First-principles data

| formula | space group | system | theory | remark | magnetization M [μB/atom] |
|---|---|---|---|---|---|
| BaCu3O4 | Cmmm | uniaxial ε_[001] = +2.25%, ε_⊥ = 0 | PBEsol | doubtful | 0.05 |
| TiIn2AlO6 | R3 | - | PBEsol | - | 0.07 |